* Li9V21O40 [I-4]: r2SCAN+U highest magnetic moment on any atom 1.53 Bohr magnetons, magnetization 0.56 T, min(E$_{non}$-FM) − E$_{FM}$ 5 meV per magnetic atom
* UPu$_{6}$O$_{12}$ [R-3, no. 148]: r²SCAN highest magnetic moment on any atom 4.19 Bohr magnetons, magnetization 1.21 T, abs(P(E$_{F}$)) 100 %, min(E$_{non}$-FM) − E$_{FM}$ 6 meV per magnetic atom